Computed values

According to vdW-DF-cx, a sheet of HfSeTe in P3m1 (2 layers) (remark: doubtful) has a work function of 4.98 eV.
According to PBEsol, RuNi2Cu2 in C2/m has a formation enthalpy of 0.17 eV/atom.
At the PBEsol level, a neutral Ga interstitial in Al2GaInN4 in Cm, No. 8 (32-atom host supercell) shows a computed largest spacing between adjacent energy levels near the Fermi level of 1.149 eV and a computed HOMO-LUMO gap of 0.000 eV.
At the PET-OMAD-S (machine-learned potential) level, GaSbP6 in R3m, No. 160 shows a lowest optical phonon frequency at Γ (imaginary shown as negative) of 86.34 cm^-1.